With PBE+D3(BJ), we obtain for Mo3ReS8 in P-6m2 (+3% biaxial strain in the (0001) plane) a strain normal to the (0001) plane of -1.148 %.

With GGA-PBEsol, we obtain for NbCrN2 in No. 166 (external pressure of 15 GPa) a lattice constant a of 3.003 Å, a lattice constant c of 13.85 Å, a density of 7.964 g/cm³, a mean distance to the nearest neighbour of 2.054 Å, a shortest distance from Cr to its first shell of neighbours of 2.022 Å and a longest distance from Cr to its first shell of neighbours of 2.022 Å.